First-principles data

Formula; Symmetry; Theory; H₂O adsorption energy (RPBE) [eV]
TiCr₇O₁₂(110); P1; RPBE; -0.75